First-principles data

Within WC, the point defect V_F^{×} (3-fold site) in CaAg2GeF8 in Cmmm (24-atom simulation cell) (remark: doubtful) is found to have a net μ_spin per cell of 0.185 μB and a maximum local spin moment of 0.054 μB.

SrAl6 in P4/mmm was studied in HSE06, where its calculated VBM–CBM gap equals 0.00 eV.

A (100) film of Sr2CoPtO6 (~8 Å thick, outermost O replaced by S) was studied in PBEsol, where its mean nearest-neighbour distance equals 2.061 Å, its z_max − z_min of the atomic positions equals 8.955 Å and its distance from a substituted site to the nearest host atom in the film equals 2.057 Å.

Within rMS-RPBEl, a neutral Sc vacancy (site 2 of 2) in Sc3Pd12Sn in P4/mmm (32-atom cell) is found to have a density of electronic states g(E) within roughly 0.4 eV on either side of the Fermi level of 0.754 states/eV per atom.

KInS in Cmcm was studied in r2SCAN, where its lattice parameter a equals 3.954 Å, its b equals 14.89 Å and its length of lattice vector c equals 6.065 Å.

the TiAl2(10-10) surface in P63/mmc (thickness t = 4.4 Å) was studied in HSEsol, where its vacuum work function equals 4.14 eV.

Within r2SCAN, Pb substituting for As in SrRh2As2 in I4/mmm (1 in 10) is found to have a substitutional energy of 1.20 eV.

Zn substituting for Pt in NbMo5Pt2 in P-4m2 (1 in 8) was studied in HSEsol, where its density of electronic states g(E) within roughly 0.4 eV on either side of the Fermi level equals 0.696 states/eV per atom.

Within PET-OMAD-S (machine-learned potential), the point defect Au_Zn in CsMg2Zn2As3 in Pmmm (1 of 8 replaced) is found to have a substitutional energy of 0.34 eV.

the Fe4Co3(101) surface in I4/mmm (thickness t = 8.3 Å) was studied in r2SCAN, where its density of electronic states g(E) within roughly 0.2 eV on either side of the Fermi level equals 0.511 states/eV per atom, its spin polarisation in the vicinity of the Fermi level equals -44.19 % and its maximum local spin moment equals 3.244 μB.

The point defect Co_Ru in Mg3Ru2Ga3 in P-62m (1 of 6 replaced) was studied in r2SCAN, where its substitutional energy equals 0.76 eV.

Ga3Al2N2P3 in I-4m2 was studied in PBEsol, where its C44 equals 77.72 GPa, its Poisson's ratio (Hill) equals 0.270, its empirically estimated Vickers hardness equals 9.261 GPa, its polycrystalline longitudinal sound velocity equals 6.986 km s⁻¹, its polycrystalline transverse sound velocity equals 3.921 km s⁻¹ and its elastic Debye temperature θD equals 515.7 K.

The (11-20) surface of Mn3Fe3Co in R3m (3.6 Å film) was studied in r2SCAN (remark: not the ground state), where its γ_surf equals 1.98 J/m2.

Within r²SCAN-L, the MgSc4Ag(101) surface in P4/mmm (thickness t = 12.6 Å) (remark: doubtful: it includes the strain energy of another functional's geometry) is found to have a γ_surf of 1.31 J/m2.

Within r²SCAN+SOC, the LuRhSn(10-10) surface in P-62m (thickness t = 6.5 Å) is found to have a calculated VBM–CBM gap of 0.00 eV.

Within PET-MAD-S 1.6 (machine-learned potential), NaAgCd2In2S6 in Pm is found to have a bulk modulus B of 49 GPa.

Within SevenNet-0 (machine-learned potential), Sr2CaMgCl8 in Immm is found to have an E_f of -2.36 eV atom⁻¹.

MoWIr2Rh6Ni6 in I-42m was studied in MS-PBEl (remark: doubtful: it includes the strain energy of another functional's geometry), where its E_f equals 0.00 eV atom⁻¹.

Within rVV10, a sheet of NiCO5 in P1 (number of layers: 1) (remark: doubtful: the run may have ended in a false, metastable or unconverged electronic or spin state) is found to have an ionization energy of 6.95 eV.

Within SOGGA, the Ag2AlF5(100) surface in Immm (thickness t = 9.2 Å) is found to have an ionization energy of 6.11 eV.

The point defect Re_Mg in hexagonal magnesium diboride (1 of 24 replaced) was studied in r2SCAN, where its lattice parameter a equals 3.062 Å, its length of lattice vector c equals 3.490 Å, its ⟨d⟩ from the doped site to its 12 NNs equals 2.429 Å and its relative variation of the volume per atom equals -0.964 %.

Within LDA, a (100) film of SrZn2Al2 (about 8 Å thick (on the ordered crystal's own axes), with In for the outermost Al) (remark: doubtful) is found to have a density of electronic states g(E) within roughly 0.2 eV on either side of the Fermi level of 0.552 states/eV per atom.

A15 Mo3Ge was studied in PBEsol, where its density of electronic states g(E) within roughly 0.4 eV on either side of the Fermi level equals 0.502 states/eV per atom.

Within r2SCAN, the point defect Pd_V^{×} (next to 8 Pd and 4 V) in V3Pd5 in Cmmm (32-atom simulation cell) (remark: doubtful: the cells may be in different spin or electronic states, so their differences needn't come from the stated change) is found to have a density of electronic states g(E) within roughly 0.4 eV on either side of the Fermi level of 0.920 states/eV per atom and a net μ_spin per cell of 19.2 μB.